Computed values

crystal, space group, system, functional, remark, result
Sc2IrCo, Fm-3m, "neutral vacancy on the scandium sublattice, 32-atom host supercell, chemical potentials taken from the elemental phases", r2SCAN meta-GGA, -, formation energy 4.79 eV
orthorhombic YCrO3, -, "(001)-oriented surface, 5.2 Å slab", CHGNet 0.3.0 (machine-learned potential), not the ground state, surface energy 1.12 J/m²
Nb4WSi3, I4/mcm, "(101)-oriented surface, 9.0 Å slab", r2SCAN meta-GGA, -, surface energy 2.39 J/m²
stannite CuMn2InSe4, -, "neutral manganese self-interstitial, 32-atom host supercell, chemical potentials taken from the elemental phases", MACE-MPA-0 (machine-learned potential), doubtful, formation energy 1.62 eV
ordered Ga1.5Al0.5Se0.5Te2.5, Cm, "tellurium-site bismuth (site 2 of 5), substituted fraction x = 1/15", revPBE0, "doubtful: a missing or small moment may come from starting with too little spin, or none", net spin moment of the cell 0.000 μB; largest spin moment on one atom 0.000 μB
K2RuBr6, C2/m, "(001)-oriented surface, 11.8 Å slab", v2-sregTM, -, calculated band gap 0.19 eV
LaPd4P2, P42/mnm, "neutral nitrogen in an interstitial position, 28-atom supercell", BEEF-vdW, -, density of states within about 0.4 eV of the Fermi level 0.541 states/eV per atom
Ag5Au3O8, P-1, -, MACE-MPA-0 (machine-learned potential), -, volume 15.8 Å³ per atom